Simulation summary

We ran DFT-LDA on HfCe (R-3m, no. 166) and found that its density of states within about 0.2 eV of the Fermi energy is 2.454 states/eV per atom and its mean Fermi speed is 2.647 10⁵ m/s.